Calculated properties

ordered Zr<sub>2</sub>In<sub>0.5</sub>Al<sub>0.5</sub> in C2/m by r2SCAN meta-GGA => C<sub>11</sub> 170 GPa, C<sub>12</sub> 65.4 GPa, C<sub>13</sub> 54.9 GPa, C<sub>22</sub> 169 GPa, C<sub>23</sub> 78.0 GPa, C<sub>33</sub> 178 GPa
Ba<sub>2</sub>AuIn<sub>3</sub> in Cm by r2SCAN meta-GGA => C<sub>11</sub> 54.9 GPa, C<sub>12</sub> 29.6 GPa, C<sub>13</sub> 18.5 GPa, C<sub>22</sub> 70.9 GPa, C<sub>23</sub> 27.5 GPa, C<sub>33</sub> 59.9 GPa
monoclinic Rb<sub>2</sub>MoO<sub>4</sub> by r2SCAN meta-GGA => C<sub>11</sub> 53.5 GPa, C<sub>12</sub> 20.7 GPa, C<sub>13</sub> 17.7 GPa, C<sub>22</sub> 44.5 GPa, C<sub>23</sub> 12.7 GPa, C<sub>33</sub> 63.8 GPa
Sr(N<sub>3</sub>)F in P2<sub>1</sub>/m by r2SCAN meta-GGA => C<sub>11</sub> 58.4 GPa, C<sub>12</sub> 30.3 GPa, C<sub>13</sub> 27.8 GPa, C<sub>22</sub> 87.6 GPa, C<sub>23</sub> 35.7 GPa, C<sub>33</sub> 53.9 GPa
ZnRh2Se4 in Fd-3m by r2SCAN meta-GGA => C<sub>11</sub> 139 GPa, C<sub>12</sub> 73.0 GPa, C<sub>44</sub> 44.0 GPa
HfZrAsP in P-6m2 by r2SCAN meta-GGA => C<sub>11</sub> 215 GPa, C<sub>12</sub> 91.9 GPa, C<sub>13</sub> 99.4 GPa, C<sub>33</sub> 250 GPa, C<sub>44</sub> 127 GPa
YPtAl2 in Cmcm by r2SCAN meta-GGA => C<sub>11</sub> 211 GPa, C<sub>12</sub> 71.5 GPa, C<sub>13</sub> 103 GPa, C<sub>22</sub> 160 GPa, C<sub>23</sub> 43.4 GPa, C<sub>33</sub> 163 GPa
ZrTaB<sub>3</sub> in Cmcm by r2SCAN meta-GGA => C<sub>11</sub> 469 GPa, C<sub>12</sub> 145 GPa, C<sub>13</sub> 158 GPa, C<sub>22</sub> 588 GPa, C<sub>23</sub> 91.1 GPa, C<sub>33</sub> 571 GPa